DFT results

Calculations on Sr2Zn2Al (space group C2/m) with r2SCAN yield a Sr 4d projected DOS at the Fermi level (states/eV per Sr atom) of 0.66, a Zn 3d projected DOS at the Fermi level (states/eV per Zn atom) of 0.009 and an Al 3p projected DOS at the Fermi level (states/eV per Al atom) of 0.75.
With r²SCAN+rVV10, we obtain for Li2Pb2WO6 (space group P-3) an atomic volume of 15 Å³ per atom.